Simulation summary

The antimony–tellurium complex (Sb(Si)–Te(Si)) in diamond cubic elemental silicon (charge 0, spin 1/2, about C3v symmetry, nucleus: Te with 3 Si at 2.56 to 2.57 Å and 1 Sb at 3.25 Å, part of the defect, 2.56 Å from the atom with the most spin) was studied in HSE (remark: the cell is far too small for this state), where its net spin on the atom (in its Voronoi cell) equals 0.026 electrons, its net s spin on the atom (in its PAW sphere) equals 0.026 electrons, its net p spin on the atom (in its PAW sphere) equals -0.004 electrons and its net d spin on the atom (in its PAW sphere) equals 0.005 electrons. The O atom (of those within 4 Å) whose 1s level changes most at an O vacancy (charge +2) in amorphous InGaZnO4 with a low mass density of 4.75 g cm⁻³ was studied in r2SCAN with a full core hole (remark: such values missed their lab check; a learned potential made the glass; some sites aren't minima in HSE06; some sites include a lasting rearrangement of the glass), where its scatter (1σ) of the shift of the centroid of the O K-edge absorption (over 36 sites) equals 0.22 eV, its shift of the centroid of the O K-edge absorption (relative to the same atom without the defect, mean over the 3 sites where it's bonded to 2 Ga and 1 Zn) equals 0.01 eV, its shift of the centroid of the O K-edge absorption (relative to the same atom without the defect, mean over the 5 sites where it's bonded to 2 In and 1 Ga) equals 0.01 eV, its shift of the centroid of the O K-edge absorption (relative to the same atom without the defect, mean over the 3 sites where it's bonded to 3 In and 1 Zn) equals -0.25 eV, its shift of the centroid of the O K-edge absorption (relative to the same atom without the defect, mean over the 6 sites where it's bonded to 1 In and 2 Ga) equals -0.12 eV and its shift of the centroid of the O K-edge absorption (relative to the same atom without the defect, mean over the 5 sites where it's bonded to 1 In, 1 Ga and 1 Zn) equals -0.08 eV. Within HSE, interstitial O in InAl3As4 [P-43m] (an ordered alloy) (remark: a lower state may be missing; this method missed its lab check) is found to have a highest stable charge of 0.00 e and a lowest stable charge of -2 e. Within r²SCAN, an O atom (bonded to 1 In, 1 Ga and 2 Zn; 2.90 Å from the defect) at interstitial H (charge -1; as H on metal; nearest metals Zn at 1.6 Å, Zn at 1.7 Å, Ga at 2.5 Å, Zn at 2.5 Å and Ga at 3.0 Å) in In-Ga-Zn oxide (amorphous, 2:1:3 metal atomic ratio) (remark: such values missed their lab check; a learned potential made the glass; usually not the lowest form at this charge) is found to have a quadrupole coupling C_Q of ¹⁷O of -2.81 MHz and a field-gradient asymmetry η of 0.16.